Calculated properties

| formula | space group | case | experimental value | method | remark | calculated band gap [eV] |
|---|---|---|---|---|---|---|
| Ca4Y2Mn3Al9 | C2/m | - | - | DFT-r2SCAN | - | 0.0 |
| lithium titanium phosphide Li8TiP4 | No. 105 | - | - | DD-RSH-CAM | - | 1.9 |
| LiBaNi2Al4O11 | No. 166 | - | - | DFT-r2SCAN | - | 0.1 |
| Mn2PtAl intermetallic | No. 59 | - | - | DFT-r2SCAN | - | 0.0 |
| BiNbO3(O2) | No. 11 | - | - | r²SCAN+rVV10 | - | 1.9 |
| gadolinium scandium oxide Gd3Sc5O12 | No. 230 | - | - | DFT-HSE06 | - | 5.5 |
| CrGeV2O6 | R3 | - | - | DFT-HSE06 | - | 1.6 |
| TeO2F2 | No. 14 | - | - | r²SCANh | - | 4.0 |
| CoAl2 intermetallic | No. 225 | - | - | DFT-r2SCAN | - | 0.0 |
| GeSiH2 | P213 | start: HSE06 | - | GW (G₀W₀@HSE06) | - | 4.4 |
| Ag2SiO3 | No. 36 | - | - | DFT-r2SCAN | - | 0.7 |
| Ba2Ag2PbBi2Te4 | No. 164 | - | - | r²SCAN+rVV10 | without spin-orbit coupling | 0.0 |
| ZrCo2Ag | P4/nmm | - | - | DFT-r2SCAN | - | 0.0 |
| Zr3TaRe4 | Im-3m | - | - | DFT-r2SCAN | - | 0.0 |
| GeV2Se5 | No. 6 | - | - | r²SCAN+rVV10 | - | 0.0 |
| CuSiF6·4H2O | P21/c | - | - | r²SCAN+U+rVV10 | - | 3.4 |
| hafnium telluride HfTe3 | No. 11 | - | - | DFT-HSE06 | - | 0.0 |
| ilmenite-type AgBiO3 | - | - | optical gap 0.8 eV (diffuse reflectance) | r²SCAN+rVV10 | - | 0.0 |
| platinum tin oxide PtSnO4 | No. 51 | NM calculation | - | r²SCAN+rVV10 | - | 0.0 |
| Sc2SbS5 | No. 2 | - | - | r²SCAN+rVV10 | - | 1.4 |
| strontium copper manganese oxide SrCuMn2O5 | No. 60 | - | - | r²SCAN+U | - | 1.1 |
| Suzuki phase Li6MgF8 | - | - | - | DFT-r2SCAN | - | 9.6 |
| FePdAl2 intermetallic | No. 225 | NM calculation | - | r²SCAN+rVV10 | - | 0.0 |
| magnesium vanadium oxide Mg3VO4 | No. 65 | - | - | DFT-HSE06 | - | 3.1 |